First-principles data

At the DFT-PBEsol level, SnTiCa₂O₆ (space group #225) shows an enthalpy of formation of -2.67 eV per atom. According to DFT (LDA), ZnLi₈ (space group #139) (remark: doubtful: it includes the strain energy of another functional's geometry) has an enthalpy of formation of -0.04 eV per atom.